Computed values

Within PBEsol ΔSCF on r2SCAN+rVV10 geometries, a C atom (in C6H17N2OZr; bonded to 2 H, N and C; one of 2 alike) of the adsorbed product of the step O-Zr(NEtMe)3* + H2O → O-Zr(NEtMe)2(OH)* + HNEtMe (earlier: Zr(NEtMe)4 binds at O-H and loses NEtMe as HNEtMe) on SiO$_{2}$(101) (α-cristobalite, single SiOH: 4.9 nm⁻²) (at a coverage of 0.61/nm²) (remark: its lab check passed, but had no case like this; the product may have lower forms) is found to have a binding energy E$_{b}$ of the carbon 1s level with respect to the vacuum level of the surface without adsorbates (calibrated to one measured line) of 290.64 eV.